Calculated properties

## diamond cubic Si (space group Fd-3m), Rh interstitial defect, q = 0, S = 1/2, approximately C_2v symmetry
HSE06 results
remark: sensitive to the k-mesh
net spin on all the Rh atoms: 0.49 electrons
net spin on all the Si atoms: 0.51 electrons